DFT results

TiNiCo2 (space group P4/mmm), at 7.5 GPa; PBEsol+SOC; density of states within about 0.2 eV of the Fermi level: 1.016 states/eV per atom; largest spin moment on one atom: 0.786 μB; largest orbital moment on one atom, in size: 0.042 μB
Hf2VTe6 (space group C2/m); optB88-vdW; density of states within about 0.2 eV of the Fermi level: 0.634 states/eV per atom; spin polarisation near the Fermi level: 68.32 %; largest spin moment on one atom: 1.875 μB
hcp Ru (space group P63/mmc), +1.12% shear strain between [1-100] and [0001]; DFT-PBEsol; density of states within about 0.2 eV of the Fermi level: 0.790 states/eV per atom; mean Fermi velocity: 6.596 10⁵ m/s; energy relative to the unstrained cell: 1.095 meV/atom; shear stress: 2.339 GPa
MgLuPd4In2 (space group R-3m); DFT-PBEsol; density of states within about 0.2 eV of the Fermi level: 0.369 states/eV per atom
SnIn2GeP4 (space group Fmm2), +3% biaxial strain in the (001) plane, other dimensions held; DFT-r2SCAN; density of states within about 0.2 eV of the Fermi level: 0.102 states/eV per atom; energy relative to the unstrained cell: 20.07 meV/atom; mean in-plane stress, positive in tension: 4.262 GPa
In2AlS4 (space group I-4); r²SCAN+D3(BJ); density of states within about 0.2 eV of the Fermi level: 0.338 states/eV per atom
Sr2Ga2Bi (space group Cmmm); MS0; density of states within about 0.2 eV of the Fermi level: 0.514 states/eV per atom
CdSc2CSn (space group P4/mmm); DFT-HSE06; density of states within about 0.2 eV of the Fermi level: 0.162 states/eV per atom